Computed values

orthorhombic zirconium niobium titanium germanide ZrNb3Ti4Ge4 [Amm2] | OFR2 (remark: doubtful: it includes the strain energy of another functional's geometry) | energy relative to the composition-weighted average of NbTiGe and ZrTiGe in their I4/mmm forms -2.618 meV atom⁻¹